{"formula": "third transition state in the aqueous cleavage of the Si-Si bond of Si(OH)F-Si on an edge of a ten-atom cage cut from silicon and capped with H, as on a (100) face (a cluster model of silicon) by acid hydrolysis with H3O⁺", "case": "3 further explicit waters, etchant at 1 mol/L, associative path; at this point: Si-Si breaks", "xc": "B3LYP-D4/C-PCM", "Si–Si(leaving group) distance [Å]": 3.632, "absolute value of the imaginary frequency [1/cm]": 54}
{"formula": "amorphous In-Ga-Zn oxide (In:Ga:Zn = 2:1:1)", "case": "O atom (bonded to 3 In and 1 Zn; 2.69 Å from the defect) at interstitial H (charge -1; as a hydroxyl; nearest metals Zn at 2.6 Å, Ga at 2.7 Å, In at 2.7 Å, In at 2.7 Å and Zn at 3.1 Å)", "xc": "LAK on r2SCAN geometries", "remark": "such values missed their lab check; a learned potential made the glass; it may ionize in a larger cell; metals trap two of the electrons, and in HSE06 such forms are almost never as stable as charge +1", "oxygen-17 quadrupolar coupling C_Q [MHz]": 1.95}
{"formula": "EtOH adsorbed on GaN(10-10), with one NH2 on each top Ga and one H on each top N", "case": "coverage 1.01 per nm², intact", "xc": "HSE06-D3//r2SCAN+rVV10", "remark": "not checked against measurements", "E_ads (negative for stable adsorption) [eV]": -0.69}
{"formula": "alpha-quartz silica", "sg": "P3_221", "case": "nearest-neighbor Ge_Si–S_O pair, charge -1, spin 1/2, about C1 symmetry, nucleus: S with 1 Si at 2.03 Å and 1 Ge at 2.39 Å, part of the defect, 2.39 Å from the atom with the most spin", "xc": "r2SCAN on HSE06 geometries", "remark": "a lower, rearranged state exists", "³³S nuclear quadrupole coupling constant [MHz]": 19.7, "local spin population from Voronoi analysis [electrons]": 0.307}
{"formula": "monoclinic HfO2", "sg": "P21/c", "case": "Ba on Hf's site next to Ti on Hf's site, charge -3, spin 1/2, about C1 symmetry, nucleus: Ti with 6 O at 1.83 to 2.24 Å, part of the defect and with the most spin", "xc": "HSE06 hybrid DFT", "remark": "transition-metal guests' couplings missed their lab check; much of the isotropic part may be the PAW potential's error; the orbital term is left out, and may be large", "isotropic HFCC of titanium-47 [MHz]": 49.5}
{"formula": "anatase TiO2 co-doped with 1 Lu on Ti and 1 F on O sites per 16 formula units", "case": "lowest arrangement found, stress-free, space group Pm", "xc": "DFT (PBEsol)", "remark": "not checked against measurements", "lowest optical phonon frequency ω(Γ) for the 48-atom cell with no LO-TO correction [1/cm]": 55, "highest long-wavelength optical phonon frequency (48-atom cell, no longitudinal-transverse splitting) [1/cm]": 828}
{"formula": "β-Si3N4(0001) with 6.0 NH2 and 6.0 NH per nm² after 4.0 NH2 per nm² were exchanged for F", "case": "one impact of a neutral 25 eV Ar atom, incident along the normal, on a line that passes 1.43 Å from F 0.2 Å below the top and 1.64 Å from H 0.8 Å below the top, slab at 0 K, at the moment of the greatest force on the projectile", "xc": "r2SCAN molecular dynamics", "remark": "one trajectory, not a mean", "force acting on the projectile [eV/Å]": 22.1, "d(projectile–nearest N) [Å]": 1.80, "projectile position along the inward surface normal, with the highest host atom as zero [Å]": 0.18, "E_kin of the projectile [eV]": 6.11}
{"formula": "polar orthorhombic (Pca21) ZrO2 with Mg on 6.25% of the cation sites and compensating vacancies on 3.12% of the O sites", "case": "(111) film at 0% biaxial strain, one quasi-random Zr30Mg2O62 cell, uniform polarization reversal with oxygen crossing the cation planes, through Pbcm", "xc": "r2SCAN meta-GGA", "remark": "the same calculation in r2SCAN+rVV10 missed its lab check; real films switch at far lower fields", "forward-switching intrinsic Ec, from the steepest gradient of the energy–polarization path [MV/cm]": 17.8, "intrinsic Ec from the steepest slope of the path (backward) [MV/cm]": 15.3}
{"formula": "Si2N2O/Si(001) stack", "case": "N atom (bonded to 4 Si at 1.79 to 1.93 Å; 4.4 Å from the defect's centre; 0.6 Å into the amorphous Si2N2O from the interface) at an N vacancy (charge +1; 3.2 Å into the amorphous Si2N2O from the interface) in a stack", "xc": "r2SCAN ΔSCF on HSE06 geometries", "remark": "atoms' shifts narrowly missed their lab check; one small model of the interface", "N 1s XPS peak shift toward higher binding energy from the average position inside the amorphous Si2N2O before the defect is introduced [eV]": 1.40}
{"formula": "dimerized Si(100)-(2×1) slab with one Si–NH2 and one Si–H bond per dimer (all Si–NH2 on the same side of the row)", "case": "band of the scissor of CH2 bonded to C and N (mixed with the antisymmetric deformation of CH3 bonded to C; 2 modes per cell) at the reacting site after the step N-H* + Hf(NEtMe)4 → N-Hf(NEtMe)3* + HNEtMe, 1.2 nm² cell", "xc": "r2SCAN+rVV10", "remark": "the product may have lower forms", "share of the assigned vibration in the band [%]": 65}
{"formula": "a-In2O3", "case": "In atom (with a share of the trapped electrons; neighbours O at 2.10, 2.20, 2.27 and 2.29 Å; nearest metal In at 2.83 Å; 3.26 Å from the defect) at interstitial H (charge -1; as a hydroxyl; nearest metals In at 2.6 Å, In at 2.7 Å, In at 2.9 Å, In at 3.2 Å and In at 3.2 Å)", "xc": "r2SCAN meta-GGA", "remark": "such values missed their lab check, which had only other elements; a learned potential made the glass; metals trap two of the electrons, and in HSE06 such forms are almost never as stable as charge +1; includes a lasting rearrangement of the glass", "¹¹⁵In C_Q [MHz]": -225, "EFG tensor asymmetry": 0.30}
{"formula": "Ru(0001) surface at 1/4 monolayer iodine coverage", "xc": "r2SCAN+rVV10", "remark": "the slab's magnetism may be an artefact; the added element's arrangement is assumed", "WF [eV]": 4.2}
{"formula": "Ge vacancy near the SiO2/Si0.5Ge0.5(001) interface (Si0.5Ge0.5 strained to Si)", "case": "9.1 Å into the Si0.5Ge0.5 from interface 2, at a site bonded to 2 Ge + 2 Si", "xc": "HSE06 hybrid DFT", "remark": "one site in one model; not converged with the cell's size; this method missed its lab check", "ε(0/-1) − E_VBM, Si0.5Ge0.5 [eV]": 0.15, "Ec − E(0/-1), Si0.5Ge0.5 [eV]": 0.59, "0/-1 CTL referenced to the VBM of amorphous SiO2 [eV]": 4.85, "E_CBM(a-SiO2) − ε(0/-1) [eV]": 2.62}
{"formula": "w-Al0.67Sc0.33N(0001) capacitor (Pt(111) electrodes, shorted, V = 0)", "case": "8 cation planes thick, ordered alloy with zigzag chains of the rarer cation, fcc Pt strained to fit the film, abrupt single-domain model, polarized from bottom to top, with one added H atom in the layer of cation plane 5 from the bottom, one per 55 Å², neutral cell", "xc": "r2SCAN+rVV10", "remark": "not checked against measurements", "defect formation energy of the additional H, from H2 at 0 K, without corrections [eV]": 0.53, "electron donation from the defect to the bottom electrode (BE) atoms by Bader partitioning": 0.14, "defect-induced change in total Bader electron population of the top electrode's host atoms": 0.22, "Bader charge of the added H [e]": 0.36}
{"formula": "gaseous Ti(allyl)Cl3", "case": "name: (allyl)trichlorotitanium", "xc": "CCSD(T)//ωB97X-D3(BJ)", "remark": "not checked against measurements", "vertical ionization energy [eV]": 9.22, "adiabatic ionization energy (rearranged cation) [eV]": 8.90, "vertical electron affinity [eV]": 1.88, "electron affinity E(optimized neutral) − E(optimized anion) [eV]": 2.31, "VDE (anion) [eV]": 2.65}
{"formula": "sinoite (disilicon dinitride oxide)", "case": "substitutional vanadium on the silicon site, net spin 0 μB at charge +1 and 1 μB at charge 0", "xc": "HISS", "remark": "such values missed their lab check", "FWHM at 0 K of the luminescence from electron capture by a centre of charge +1 [eV]": 0.65}
{"formula": "Si_Cu substitution at the metastable configuration of the coincidence-site-lattice interface between Al-terminated θ-CuAl2(001) and N-terminated WC-type TaN(0001)", "case": "substituting for Cu 2.6 Å from the interface plane, one solute atom per 1.08 nm², matched at 3:15 surface cells, rotated by 15°, TaN strained by 0.1% and -3.7%", "xc": "r2SCAN meta-GGA", "remark": "not checked against measurements; an idealized interface, with no sites tried inside the TaN; the clean interface may be only metastable; a lower structure may exist", "ΔE_seg from a substitutional site in bulk CuAl2 (negative = attractive) [eV]": -0.43}
{"formula": "(2×1)-reconstructed Si0.5Ge0.5(100) with each dimer atom capped by a single H", "case": "N atom (bonded to H, and to Si of the surface) of intact adsorbed NH, coverage 0.82 per nm²", "xc": "HSE06 ΔSCF on r2SCAN+rVV10 geometries", "remark": "not checked against measurements; one random arrangement of the alloy; at best metastable, as a reacted form is lower; a bond of the surface opens", "nitrogen 1s core-electron binding energy shift (ΔCEBE) from N bonded to 3 H in gaseous NH3 [eV]": -5.00}
{"formula": "amorphous 1:1:4 indium-gallium-zinc oxide", "case": "Zn atom (bonded to 3 O and 1 H; to 4 O without the defect; 1.67 Å from the defect) at an O vacancy holding two H (charge 0; as two H on metals; the missing O was bonded to 2 In and 2 Zn; nearest metals In at 2.0 Å, Zn at 2.1 Å, Zn at 2.2 Å, In at 2.9 Å and Ga at 3.1 Å)", "xc": "r2SCAN meta-GGA", "remark": "such values missed their lab check; a learned potential made the glass", "⁶⁷Zn quadrupole coupling C_Q (eQV_zz/h) [MHz]": 28.5, "EFG tensor asymmetry": 0.58}
{"formula": "extra iron atom in CH2-bridged organosilicate glass (SiCOH) with a CH2 bridge fraction of 0.25", "case": "charge 0, mean over cells", "xc": "r2SCAN meta-GGA", "remark": "the glass is a bond-switching model", "Fe Bader charge, initial configuration of migration [e]": 1.06, "total spin moment at the initial state (IS) of the hop [μ_B]": 4, "minimum Fe–neighbour separation at the beginning of the migration path [Å]": 1.62, "deformation energy of the glass, initial site of the hop [eV]": 4.93}
{"formula": "diamond (carbon)", "case": "Li_C defect, net spin 2 μB at charge +1 and 3 μB at charge 0", "xc": "r2SCAN meta-GGA", "remark": "the spin is unsure", "total mass-weighted distortion ΔQ (+1/0) [amu^½ Å]": 1.59, "maximum atomic displacement between charge states +1 and 0 [Å]": 0.54}
{"formula": "La2O3(0001) (hexagonal, hydroxylated, 10.0 OH/nm²)", "case": "C atom (in C5H7O2; bonded to H and 2 C) of reacted acetylacetone (enol) (split into C5H7O2 (on La) and H (on O)), coverage 0.83 per nm²", "xc": "r2SCAN on r2SCAN+rVV10 geometries", "remark": "one of several forms of this termination; the surface is metastable, as it has a lower form; other products may be lower; a little less sure, as it converged slowly", "Bader charge of C with the core hole (hole charge included) [e]": -1.25, "Bader electrons gained by the adsorbate upon core-hole creation (overestimates the charge transfer)": 0.12}
{"formula": "amorphous Ga-Zn oxide (Ga:Zn = 1:5)", "case": "O atom (bonded to 2 Ga and 1 Zn; 3.32 Å from the defect) at an O vacancy with one H 2.5 Å away (charge -1; as H on metal; the missing O was bonded to 1 Ga and 3 Zn; the metals nearest to the vacant site are Ga at 1.6 Å, Zn at 1.6 Å, Zn at 1.7 Å, Zn at 2.5 Å and Ga at 3.2 Å)", "xc": "LAK on r2SCAN geometries", "remark": "such values missed their lab check; a learned potential made the glass; metals trap two of the electrons, and in HSE06 such forms are almost never as stable as charge +1", "oxygen-17 quadrupolar coupling C_Q [MHz]": 4.52}
{"formula": "amorphous 4:1:1 indium-gallium-zinc oxide", "case": "Ga atom (bonded to 4 O at 1.80 to 1.87 Å), defect-free, quenched sample 6", "xc": "r2SCAN with semicore states", "remark": "such values missed their lab check; a learned potential made the glass", "⁷¹Ga QCC (C_Q) [MHz]": -17.4}
{"formula": "amorphous 10:1:1 indium-gallium-zinc oxide", "case": "In atom (bonded to 5 O and 1 H; to 5 O without the defect; 2.12 Å from the defect) at interstitial H (charge -1; as H on metal; nearest metals In at 1.9 Å, In at 2.1 Å, Ga at 2.3 Å, Ga at 2.6 Å and In at 2.8 Å)", "xc": "LAK on r2SCAN geometries", "remark": "such values missed their lab check, which had only other elements; a learned potential made the glass; usually not the lowest form at this charge", "¹¹⁵In C_Q [MHz]": -208}
{"formula": "AlSb (space group F-43m) doped with 5.4×10²⁰ cm⁻³ Ge occupying 3.12% of the Al sublattice", "case": "periodic array of neutral dopants, at the undoped r2SCAN+rVV10 lattice, no spin-orbit coupling", "xc": "r2SCAN meta-GGA", "remark": "not checked against measurements", "calculated mean in-gap impurity-band position ⟨EIB⟩ − E_VBM (minority spin) [eV]": 1.19, "calculated lower edge of the spin-down (minority) in-gap impurity band relative to EV [eV]": 0.82, "calculated upper edge of the minority-spin impurity band in the gap, measured from the valence band maximum [eV]": 1.30, "minority-spin in-gap impurity band filling [%]": 37, "proportion of the impurity-induced minority-spin gap states residing on germanium [%]": 20, "percentage of the dopant-induced minority-spin band in the gap residing on the atoms next to germanium [%]": 48}
{"formula": "the reaction SiH3N(CH3)2* → N(CH3)2* + SiH3* on Co/Si-terminated CoSi(100) precovered with 1.9 (Cp) per nm²", "case": "1.56 nm² cell", "xc": "optB88-vdW//rev-vdW-DF2", "remark": "the same calculation in rev-vdW-DF2 missed its lab check on clean surfaces' barriers; it may split as it lands", "forward activation barrier from the adsorbed reactant [eV]": 1.09}
{"formula": "aqueous cleavage of the Ti-N bond of Ti(OOH)(OH)2-NHTi(OH)3 (a cluster model of titanium nitride in peroxide) by OH⁻", "case": "3 further explicit waters, etchant at 1 mol/L, hydrolysis", "xc": "PBE0-D3(BJ)/SMD//B3LYP-D4", "remark": "this method missed its lab check; includes the metal's uptake of water; the metal may hold too few waters; forms with a further bridge, which can be much lower, were left out", "Gibbs free energy of the reactant complex relative to the separated reactants at 25 °C [kJ mol⁻¹]": -35.1}
{"formula": "rutile magnesium fluoride", "sg": "P4_2/mnm", "case": "Sr_Mg defect, with the pure elements as reservoirs", "xc": "rev-vdW-DF2 with HSE06 band edges", "remark": "not converged with the cell's size; not checked against measurements", "defect formation energy with EF halfway between the VBM and CBM [eV]": 0.66, "favoured charge state with the Fermi energy at the middle of the band gap [e]": 0.00}
{"formula": "free-standing (101)-cut membrane of rutile-structured GeO2 (P42/mnm) comprising 6 cationic layers", "case": "2×1 cell, with 2 × (O added as a peroxide) on each face per 46 Å² cell", "xc": "one-shot HSE06 on r2SCAN+rVV10 orbitals and geometries", "remark": "this method missed its lab check; the k-mesh can miss a band edge", "bulk-referenced ionization potential (average of the two surfaces) [eV]": 9.98}
{"formula": "[TiCl5(H2O)]²⁻ anion in water", "case": "octahedral, doublet", "xc": "B3LYP-D4/C-PCM with no outer waters", "highest normal-mode frequency (harmonic) [1/cm]": 3803}
{"formula": "polar Pca2_1 HfO2(001) slab between the (0001) faces of two rhenium electrodes shorted together", "case": "8 cation planes thick, hcp Re strained to fit the film, abrupt single-domain model, polarization counted from cubic fluorite", "xc": "TASK on r2SCAN+rVV10 geometries", "remark": "the same calculation in HSE06 missed its lab check; the electrode is strained by up to 5.3%", "n-type Schottky barrier with polarisation pointing away from the interface [eV]": 1.91, "conduction-band offset from the electrode Fermi level (P toward the interface) [eV]": 3.36, "hole barrier Φh at the interface with negative bound polarization charge [eV]": 4.00, "Schottky barrier for holes ΦBp (P toward the contact) [eV]": 2.56}